rVV10 run on PdPtNi₂GeSi (space group P4mm) finished: formation energy = -0.46 eV per atom